Computed values

At the r2SCAN ΔSCF on r2SCAN+rVV10 geometries level, an F atom (in CF2; bonded to C; one of 2 alike) of reacted CF2 (turned into CF3 (with F from the slab, on Si)) on α-cristobalite SiO2(101) with 4.9 F per nm² (coverage 0.61 per nm²) (remark: not checked against measurements; other products may be lower) shows a core-level F 1s binding-energy shift (relative to F bonded to C in gaseous CF2) of -1.82 eV, an initial-state part of the F 1s shift (relative to F bonded to C in gaseous CF2) of -0.78 eV and a final-state (screening) part of the F 1s shift (relative to F bonded to C in gaseous CF2) of -1.04 eV.

At the HSE06 ΔSCF on r2SCAN+rVV10 geometries level, an F atom (bonded to Ta; F-Ta 1.90 Å; one of 4 alike) of intact adsorbed TaF5 on Si(100)-(2×1), with one OH and one H on each dimer, and every OH on the same side of the row (coverage 0.85 per nm²) (remark: not checked against measurements; the surface is metastable, as it has a lower form) shows a core-level F 1s binding-energy shift (relative to F bonded to Ta in gaseous TaF5, a mean over 5 such atoms) of -3.26 eV.

According to r2SCAN ΔSCF on r2SCAN+rVV10 geometries, an F atom (bonded to B; one of 2 alike) of intact adsorbed BF3 on fluorinated monoclinic HfO2(-111), with 18.3 F per nm² (coverage 0.76 per nm²) (remark: not checked against measurements; the surface is metastable, as it has a lower form; a bond of the surface opens) has a core-level F 1s binding-energy shift (relative to F bonded to B in gaseous BF3) of -2.05 eV, an initial-state part of the F 1s shift (relative to F bonded to B in gaseous BF3) of -0.73 eV and a final-state (screening) part of the F 1s shift (relative to F bonded to B in gaseous BF3) of -1.32 eV.

According to PBEsol ΔSCF on r2SCAN+rVV10 geometries, an F atom (in F5W; bonded to W, and to 2 La of the surface) of the adsorbed product of the step O-H* + WF6 → O-WF5* + HF on hydroxylated (0001) slab of hexagonal La₂O₃ (OH coverage: 10.0 nm⁻²) (adsorption density 0.83 nm⁻²) (remark: not checked against measurements; one of several forms of this termination; the surface is metastable, as it has a lower form; the product may have lower forms; a little less sure, as it converged slowly) has a core-level F 1s binding-energy shift (relative to F bonded to W in gaseous WF6) of -5.43 eV.

At the HSE06 ΔSCF on r2SCAN+rVV10 geometries level, an F atom (bonded to Si, and to Ga of the surface; F-Si 1.76 Å, F-surface Ga 2.04 Å) of intact adsorbed SiF4 on clean (101̄0) surface of GaN (adsorption density 1.01 nm⁻²) (remark: not checked against measurements; partly dissociated, with a bond stretched by over 18%) shows a core-level F 1s binding-energy shift (relative to F bonded to Si in gaseous SiF4) of -3.46 eV.

At the PBEsol ΔSCF on r2SCAN+rVV10 geometries level, an F atom (bonded to C) of intact adsorbed CH2F2 on (2×2)-O_hcp/Ru(0001) at θ_O = 0.25 (adsorption density 0.99 nm⁻²) (remark: not checked against measurements) shows a core-level F 1s binding-energy shift (relative to F bonded to C in gaseous CH2F2, after adding the adsorbate-free surface's work function) of -1.00 eV.

At the PBEsol ΔSCF on r2SCAN+rVV10 geometries level, an F atom (bonded to Al of the surface; F-surface Al 1.66 Å) of the adsorbed product of the step WF5* → WF4* + F* (earlier: WF6 dissociates at its bond to F) on bare α-Al₂O₃ (0001) substrate (adsorption density 0.73 nm⁻²) (remark: not checked against measurements; the product may have lower forms) shows a core-level F 1s binding-energy shift (relative to F bonded to W in gaseous WF6) of -4.76 eV.

According to HSE06 ΔSCF on r2SCAN+rVV10 geometries, an F atom (bonded to Ti of the surface; F-surface Ti 1.77 Å) of reacted XeF2 (split into Xe (with no bond to the surface) and 2 × F (on Ti)) on clean (101) face of TiO₂ in the anatase structure (adsorption density 0.86 nm⁻²) (remark: not checked against measurements; other products may be lower) has a core-level F 1s binding-energy shift (relative to F bonded to Xe in gaseous XeF2) of -1.97 eV.

According to HSE06 ΔSCF on r2SCAN+rVV10 geometries, an F atom (bonded to B; F-B 1.34 Å) of intact adsorbed BF3 on clean (110) surface of GaAs (adsorption density 0.74 nm⁻²) (remark: not checked against measurements) has a core-level F 1s binding-energy shift (relative to F bonded to B in gaseous BF3) of -3.91 eV.

According to PBEsol ΔSCF on r2SCAN+rVV10 geometries, an F atom (in C4F2; bonded to C; F-C 1.35 Å) of reacted hexafluorobutadiene (split into 4 × F (on Ta) and C4F2 (on Ta)) on pristine Ta(110) (adsorption density 0.81 nm⁻²) (remark: not checked against measurements; other products may be lower) has a core-level F 1s binding-energy shift (relative to F bonded to C in gaseous C4F6, F-C 1.35 Å, after adding the adsorbate-free surface's work function) of -2.87 eV.